Simulation summary

Compound  Case  Functional  Remark  C_Q (e²qQ/h) of ⁷¹Ga [MHz]
amorphous InGaZnO4 of low density (5.53 g/cm³)  Ga atom (bonded to 4 O; 3.50 Å from the defect) at an O vacancy holding one H (charge -1; as H on metal; the missing O was bonded to 1 Ga and 2 Zn; nearest metals Zn at 1.8 Å, Zn at 2.5 Å, Ga at 2.7 Å, Zn at 3.4 Å and Ga at 3.8 Å)  HSE06 on r2SCAN geometries  such values missed their lab check; a learned potential made the glass; metals trap two of the electrons, and in HSE06 such forms are almost never as stable as charge +1  -12.9